Si(100)-2×1:Cl, with a single Cl on every dimer atom, reaction Ru(tmm)(CO)3 → Ru(tmm)(CO)2* + CO (Ru(tmm)(CO)3 = tricarbonyl(trimethylenemethane)ruthenium), simulation cell cross-section 1.18 nm²
functional: r2SCAN+rVV10
remark: this method missed its lab check on barriers
activation barrier from the adsorbed state: 1.88 eV
transition-state level, with the zero of energy at the separated reactants: 1.51 eV

amorphous Al2O3 with 7.2 OH per nm², reaction [C2H3O2]* + MoO2(acac)2 → acac* + [C2H3O2]MoO2(acac)* (MoO2(acac)2 = bis(acetylacetonato)dioxomolybdenum) at a full inhibitor layer of acetic acid (bound by AcOH + OH* → C2H3O2* + H2O; 5.4 per nm²), 1.11 nm² cell
functional: ωB97M-V//r2SCAN+rVV10
remark: not checked against measurements; a higher saddle may lie on the way; crowded by its periodic images; from a constrained structure, not a true saddle; one patch of a glass that a learned potential made; the reference layer relaxed to a lower form; the slab has a lower form
activation barrier from the adsorbed state: 2.78 eV

amorphous MoO3 with 4.1 OH per nm² (a model of molybdenum's native oxide), carrying the product of O-H* + Ru(EtCp)(NC4H4) → O-Ru(EtCp)* + pyrrole, reaction Ru(EtCp)* + H2 → RuH* + EtCpH, 1.46 nm² cell
functional: r2SCAN+rVV10
remark: not checked against measurements; from a constrained structure, not a true saddle; one patch of a glass that a learned potential made; the precursor's own reaction is doubtful
activation barrier from the adsorbed state: 0.41 eV
transition-state level, with the zero of energy at the separated reactants: 0.32 eV

W (110), bare, reaction [C7H17NO2Si]H* + Hf(NMe2)4 → [C7H17NO2Si]Hf(NMe2)3* + HNMe2 (Hf(NMe2)4 = tetrakis(dimethylamido)hafnium) at a full inhibitor layer of (3-aminopropyl)triethoxysilane (bound by APTES → SiC7H18NO2* + C2H5O*; 1.3 per nm²), simulation cell cross-section 1.48 nm²
functional: rev-vdW-DF2//r2SCAN+rVV10
remark: not checked against measurements; its electronic state is in doubt; the reference layer relaxed to a lower form
activation barrier from the adsorbed state: 0.89 eV

bare TiN(100), reaction MoO2Cl2 → MoO2Cl2* (between the inhibitors) at a full inhibitor layer of 2,2,6,6-tetramethyl-3,5-heptanedione (enol) (bound by Hthd → C11H19O2* + ½ H2; 1.7 per nm²), 1.78 nm² cell
functional: rev-vdW-DF2//r2SCAN+rVV10
remark: not checked against measurements; its electronic state is in doubt; the adsorbed precursor is ionized, so this holds only at about one per cell; the top may be a constrained point on the way into the layer
activation barrier from the adsorbed state: 0.24 eV

bare Pt(111), reaction Ru(cymene)(chd) → C16H21Ru* + H* (by C-H scission; Ru(cymene)(chd) = (1,3-cyclohexadiene)(p-cymene)ruthenium), 1.07 nm² cell
functional: rev-vdW-DF2//r2SCAN+rVV10
remark: r2SCAN+rVV10 missed its lab check on barriers; a higher saddle may lie on the way; crowded by its periodic images; its electronic state is in doubt; the adsorbed molecule has a nearly broken bond
activation barrier from the adsorbed state: 0.92 eV

methylated amorphous SiO2 (a model of SiOCH), with 2.8 Si-CH3 and 1.4 OH per nm², carrying the product of O-H* + Mo(cht)(CO)3 → O-Mo(CO)3(cht·H)*, reaction Mo(CO)3(cht·H)* + H2 → MoH(CO)3* + cht·H2, simulation cell cross-section 1.45 nm²
functional: r2SCAN+rVV10
remark: not checked against measurements; a higher saddle may lie on the way; one patch of a glass that a learned potential made; the precursor's own reaction is doubtful; the slab may have a lower form
activation barrier from the adsorbed state: 1.03 eV
transition-state level, with the zero of energy at the separated reactants: 0.96 eV

bare cubic TaN(100), distorted, reaction HfCl4 → HfCl3* + Cl* at a full inhibitor layer of bis(dimethylamino)dimethylsilane (bound by SiMe2(NMe2)2 → SiC4H12N* + C2H6N*; 1.3 per nm²), 1.54 nm² cell
functional: optB88-vdW//r2SCAN+rVV10
remark: not checked against measurements; its electronic state is in doubt; the ideal slab's distortion is peculiar to this cell
activation barrier from the adsorbed state: 0.73 eV
reaction energy from the separated reactants to the adsorbed products: -1.11 eV